Calculations on SnNb₂SSe₅ (P3m1) with rev-vdW-DF2 yield a volume of 22.7 Å³/atom.